compound	space group	system	theory	remark	result
2H-AlN	-	V_Al–Be_Al, spin magnetic moments of 1 and 0 μB in charge states +1 and 0, respectively, metastable in charge state +1	HISS	the same atoms are lower as another defect; may be a broken-symmetry spin state; the spin is unsure; such barriers missed their lab check, and real ones can be far lower	classical activation energy for hole capture at charge 0, from the CC diagram 0.02 eV; Marcus hole-capture barrier, q = 0 0.01 eV
diamond (C)	-	Be_C defect, spin-polarized, total moment 3 μB at charge state +1 and 2 μB at charge state 0	hybrid DFT (HSE06)	the spin is unsure; the carrier changes its orbital on the way; such barriers missed their lab check, and real ones can be far lower	classical activation energy for hole capture at charge 0, from the CC diagram 0.02 eV; Marcus hole-capture barrier, q = 0 0.02 eV
monoclinic HfO2	P21/c	V_O–F_O, first O site 3-coordinate by Hf, mean 2.08 Å, second O site 3-coordinate by Hf, mean 2.08 Å, spin-only moments 1 μB (charge +2) and 0 μB (charge +1), charge +1 in a higher-lying local minimum	hybrid DFT (HSE06)	the pair isn't bound at some charges; the host also self-traps holes; such barriers missed their lab check, and real ones can be far lower	classical activation energy for hole capture at charge +1, from the CC diagram 1.93 eV; Marcus hole-capture barrier, q = +1 1.94 eV
bixbyite In2O3	Ia-3	Cu_In defect, 6-fold O-coordinated In site, mean distance 2.18 Å, total magnetic moment 2 μB for q = 0 and 1 μB for q = -1, metastable configuration for q = -1	DFT (r2SCAN)	one charge would lose its carrier to a band; such barriers missed their lab check, and real ones can be far lower	electron capture barrier E_b (classical, CCD, initial charge state q = 0) 0.22 eV
corundum (Al2O3)	-	Ca_Al defect, spin-polarized, total moment 3 μB at charge state +2 and 2 μB at charge state +1	DD-r²SCAN	the spin is unsure; the carrier changes its orbital on the way; from an extrapolated curve; such barriers missed their lab check, and real ones can be far lower	classical activation energy for hole capture at charge +1, from the CC diagram 0.02 eV
4H-SiC	-	V_C–Ga_Si, hk pair with h on the Si sublattice and k on the C sublattice, net magnetic moment 0 μB when the charge is +1 and 1 μB when it is 0	DFT (r2SCAN)	from an extrapolated curve; such barriers missed their lab check, and real ones can be far lower	electron capture barrier E_b (classical, CCD, initial charge state q = +1) 0.18 eV
ZnGaInO4	P2/m	Hg_Ga defect, no cation disorder, net spin moment per supercell 1 μB in charge state 0 and 0 μB in charge state -1	DD-r²SCAN	such barriers missed their lab check, and real ones can be far lower	electron capture barrier E_b (classical, CCD, initial charge state q = 0) 0.68 eV; Marcus electron-capture barrier, q = 0 0.74 eV; Marcus hole-capture barrier, q = -1 0.19 eV
monoclinic ZrO2	-	Os_Zr defect, spin magnetic moments of 1 and 0 μB in charge states -3 and -4, respectively, metastable in charge state -4	DD-r²SCAN	one charge is never the lowest (negative U); it has rearranged away from the named sites; such barriers missed their lab check, and real ones can be far lower	electron capture barrier E_b (classical, CCD, initial charge state q = -3) 0.06 eV; Marcus electron-capture barrier, q = -3 0.06 eV
wurtzite GaN	-	Ge_N defect, spin-polarized, total moment 2 μB at charge state +1 and 1 μB at charge state 0	DD-r²SCAN	from an extrapolated curve; such barriers missed their lab check, and real ones can be far lower	electron capture barrier E_b (classical, CCD, initial charge state q = +1) 1.09 eV; classical activation energy for hole capture at charge 0, from the CC diagram 0.53 eV
beta-Ga2O3	-	C_i defect, spin-polarized, total moment 0 μB at charge state +4 and 1 μB at charge state +3	DD-r²SCAN	one charge is never the lowest (negative U); from an extrapolated curve; such barriers missed their lab check, and real ones can be far lower	electron capture barrier E_b (classical, CCD, initial charge state q = +4) 0.01 eV; Marcus electron-capture barrier, q = +4 0.00 eV
zinc-blende GaP	F-43m	O on P's site next to Zn on Ga's site, net spin 1 μB at charge -1 and 0 μB at charge -2	hybrid DFT (HSE06)	one charge is never the lowest (negative U); the pair isn't bound at some charges; one vibration describes it poorly; from an extrapolated curve; such barriers missed their lab check, and real ones can be far lower	classical activation energy for hole capture at charge -2, from the CC diagram 0.44 eV
diamond cubic Si	Fd-3m	O_i–C_i, spin-polarized, total moment 1 μB at charge state +1 and 0 μB at charge state 0	hybrid DFT (HSE06)	such barriers missed their lab check, and real ones can be far lower	electron capture barrier E_b (classical, CCD, initial charge state q = +1) 1.18 eV; Marcus electron-capture barrier, q = +1 1.07 eV; classical activation energy for hole capture at charge 0, from the CC diagram 0.25 eV; Marcus hole-capture barrier, q = 0 0.20 eV